DFT results

Rh2B(001) surface (Pnnm, no. 58), 6.3 Å film
functional: HSE06
density of states within about 0.2 eV of the Fermi level: 0.558 states/eV per atom

Y2Ni6B, (111) film, about 9 Å thick (on the ordered crystal's own axes)
functional: r2SCAN
density of states within about 0.2 eV of the Fermi level: 0.497 states/eV per atom

HfTi2Ge2(101) surface (P4/mbm, no. 127), 12.2 Å film
functional: r2SCAN+SOC
density of states within about 0.2 eV of the Fermi level: 0.783 states/eV per atom

TaW5Mo6 (Immm), (001) surface, 13.4 Å film
functional: r2SCAN
density of states within about 0.2 eV of the Fermi level: 0.578 states/eV per atom